Simulation summary

1. Ge2SbGaSe5 [P3m1, trigonal]: DFT-LDA formation energy from the elements -0.30 eV/atom
2. Sr2YFe3O8 [P4/mmm]: PBE+U formation energy from the elements -2.59 eV/atom
3. InAg2Au [P3m1, trigonal]: PET-OMat-S (machine-learned potential) formation energy from the elements 0.00 eV/atom
4. lithium niobate-type FeTiO3: r2SCAN+rVV10 (remark: doubtful: it includes the strain energy of another functional's geometry) formation energy from the elements -2.59 eV/atom [measured: FeTiO3 (R-3): formation enthalpy -1207.1 kJ/mol (298 K)]
5. AlGaCO [P3m1, trigonal]: revPBE formation energy from the elements -0.79 eV/atom
6. SnTaS4 [P-3m1, trigonal]: r²SCAN (remark: doubtful: it includes the strain energy of another functional's geometry) formation energy from the elements -0.78 eV/atom
7. hexagonal magnesium diboride: PET-OMat-S (machine-learned potential) formation energy from the elements -0.12 eV/atom [measured: formation enthalpy -13.3 kcal/mol (298 K)]
8. cobalt monogermanide [P63/mmc, hexagonal]: GGA-PBEsol formation energy from the elements -0.23 eV/atom
9. In2AlAs3 [P3m1]: r²SCAN (remark: doubtful: it includes the strain energy of another functional's geometry) formation energy from the elements -0.45 eV/atom
10. AgNbSr2O6 [Fm-3m, cubic]: GGA-PBE formation energy from the elements -2.10 eV/atom
11. AlB3As4 [Pmm2]: GGA-PBE (remark: doubtful: it includes the strain energy of another functional's geometry) formation energy from the elements 0.41 eV/atom
12. AgK5Se3 [P-62m, hexagonal]: DFT-LDA (remark: doubtful: it includes the strain energy of another functional's geometry) formation energy from the elements -0.83 eV/atom